Crystal; Symmetry; Case; Theory; Remark; Result
RuPt2RhAl2; P-4m2; -; mBEEF; -; calculated band gap 0.0 eV
BaInSiH; P3m1; -; DFT-r2SCAN; doubtful: two programs disagree under PBEsol; direction-averaged hole mass mh (harmonic mean) 0.129 m₀
GaAl5As6; P3m1; -; DFT-PBEsol; -; "lowest optical phonon frequency at Γ (imaginary shown as negative) 41.63 cm⁻¹; average lattice thermal conductivity at 300 K 41.31 W m-1 K-1; 300 K lattice thermal conductivity (LTC) transverse to the c axis 46.49 W m-1 K-1; direction-averaged lattice contribution to the thermal conductivity at 300 K with every element isotopically pure 41.52 W m-1 K-1"
MgBiAsO4; Cm; -; DFT-PBEsol; -; "average high-frequency dielectric constant 4.927; direction-averaged n(0) 2.220"
MoPt4; I4/m; (001)-plane biaxial strain: +1%; DFT-PBEsol; without LO-TO splitting; top zone-centre optical mode 171 cm⁻¹
CuPSe; Pnma; -; AM05; -; ΔHf 0.0 eV per atom
BaPtInSn2; Imm2; -; DFT-r2SCAN; -; calculated band gap 0.0 eV
NiRhCo8; P4/m; -; DFT (LDA); doubtful: it includes the strain energy of another functional's geometry; mixing enthalpy with respect to I4/m RhCo4 and I4/m NiCo4 4.185 meV per atom
MgZnO2; Cmmm; -0.75% biaxial strain in the (001) plane; DFT-r2SCAN; -; "average lattice thermal conductivity at 300 K 26.85 W m-1 K-1; direction-averaged lattice contribution to the thermal conductivity at 300 K with every element isotopically pure 28.50 W m-1 K-1"
FeCd2Ag; P4/mmm; +3% biaxial strain in the (001) plane; DFT-r2SCAN; -; calculated band gap 0.0 eV
V6CoPd; Pm-3; -; SCAN; -; volume 13 Å³ per atom
ZnAgCu; I4mm; -; DFT-PBEsol; -; bulk modulus B0 130 GPa
LuCuO2; R-3m; -; DFT-PBEsol; -; bulk modulus B0 135 GPa
In3Ge2Bi2; C2/m; -; DFT-PBEsol; -; average Ge-site bond length (6 nearest neighbors) 2.817 Å
B3As2Sb; P-4m2; -; DFT-HSE06; -; volume 15 Å³ per atom
GeSi2C3; Cm; (001)-plane biaxial strain: +2%; DFT-r2SCAN; -; volume 12 Å³ per atom
CaHgI2; R-3m; -; PET-MAD-S 1.6 (machine-learned potential); -; volume 44 Å³ per atom
SbAlO2S; P4mm; -; BLYP; without LO-TO splitting; top zone-centre optical mode 544 cm⁻¹
HfZrMoAu; P4mm; lattice parameters set to HfZrMoRh values; DFT-PBEsol; -; intrinsic resistivity at 300 K 22 μΩ-cm
rock salt scandium nitride; Fm-3m; under biaxial strain of +3% in the (110) plane, other dimensions fixed; DFT-r2SCAN; -; "avg. NN distance rNN 2.283 Å; minimum first-shell distance around Sc 2.283 Å; longest center-to-vertex distance in the Sc coordination polyhedron 2.317 Å"
ScAgZnAl; F-43m; -; PET-OMAD-S (machine-learned potential); -; volume 17 Å³ per atom
Mg2Bi3As; C2; -; DFT-PBEsol; -; "GH 9.59 GPa; Young's modulus E in the Hill approximation 25.43 GPa; Poisson's ratio (Hill) 0.325; isotropic aggregate VP 2.293 km s⁻¹; transverse acoustic velocity vT in polycrystalline form 1.167 km s⁻¹; θD from elastic constants 126.0 K"
ordered Mg0.75Zn0.25O; Pm-3m; pressure: 20 GPa; DFT-r2SCAN; -; volume 9 Å³ per atom
fergusonite lutetium niobate; C2/c; (001)-plane biaxial strain: -1%; DFT-r2SCAN; without LO-TO splitting; top zone-centre optical mode 820 cm⁻¹
AgSnGaF6; P312; -2% biaxial strain in the (11-20) plane; DFT-r2SCAN; -; volume 15 Å³ per atom
HgZn7S6Se2; P3m1; -; DFT-r2SCAN; -; "lowest optical phonon frequency at Γ (imaginary shown as negative) 22.35 cm⁻¹; average lattice thermal conductivity at 300 K 4.222 W m-1 K-1; 300 K lattice thermal conductivity (LTC) transverse to the c axis 5.455 W m-1 K-1; direction-averaged lattice contribution to the thermal conductivity at 300 K with every element isotopically pure 4.401 W m-1 K-1"
ordered Hf1.5Zr0.5Al; P-3m1; -; MACE-MPA-0 (machine-learned potential); -; bulk modulus B0 118 GPa
PbWF6; P312; -; DFT (LDA); doubtful: it relaxed to a cell whose proportions differ from the given one's by over 8%; volume 16 Å³ per atom
La2AuSi3; P-6m2; -; optB88-vdW; -; volume 23 Å³ per atom
Ca2GeI6; R-3m; -; r2SCAN+D3(BJ); without LO-TO splitting; top zone-centre optical mode 238 cm⁻¹
Ca2MgTe3; P-3m1; -; SCAN; -; direction-averaged hole mass mh (harmonic mean) 0.372 m₀
Y3Sb2Se; P-3m1; -; DFT-r2SCAN; -; (ρλ)_c 37.00 10⁻¹⁶ Ω m²